Calculated properties

rev-vdW-DF2 predicts that the band of the O-H stretch of weakly hydrogen-bonded OH bonded to Si (the lower in wavenumber of 2 such; one mode per cell) at the reacting site before the step O-HfCl3* + O → O-HfOCl2* + Cl (earlier: HfCl4 binds at O-H and loses Cl as HCl) on (101)-oriented alpha-cristobalite SiO2 with 4.9 Q3 Si-OH surface sites per nm² (slab model with a cell area of 1.6 nm²) has an avg. bond length (stretching bonds) of 0.980 Å.